DFT results

crystal	space group	case	functional	surface energy [J/m²]
Y2Pd4Zn3	Cmce	(131) surface	r²SCAN	1.37